First-principles data

Ag2GaAl4 in R-3m, Cd substituting for Ag, 1 in 8 by r²SCAN+SOC => density of electronic states g(E) within roughly 0.4 eV on either side of the Fermi level 0.306 states/eV per atom